Q: What does r2SCAN+rVV10 give for Sr3TeSe2 (space group Immm)?
A: The ⟨V_Bader⟩(Sr) is 19.9 Å3, the ⟨V_Bader⟩(Te) is 50.1 Å3 and the ⟨V_Bader⟩(Se) is 42.8 Å3.

Task: estimate the r2SCAN meta-GGA result for zirconium iridium nitride (Zr4IrN2) (space group Cmcm).
Answer: ⟨V_Bader⟩(Zr) 13.8 Å3, ⟨V_Bader⟩(Ir) 28.1 Å3 and ⟨V_Bader⟩(N) 13.1 Å3

Q: What does r2SCAN+U give for CsNaUCl6 (space group P-31c)?
A: The ⟨V_Bader⟩(Cs) is 40.0 Å3, the ⟨V_Bader⟩(Na) is 9.3 Å3, the ⟨V_Bader⟩(U) is 19.1 Å3 and the ⟨V_Bader⟩(Cl) is 36.7 Å3.

Q: What does r2SCAN+rVV10 give for rubidium bismuth chloride (RbBiCl4) (space group C2/c)?
A: The ⟨V_Bader⟩(Rb) is 29.1 Å3, the ⟨V_Bader⟩(Bi) is 20.7 Å3 and the ⟨V_Bader⟩(Cl) is 34.5 Å3.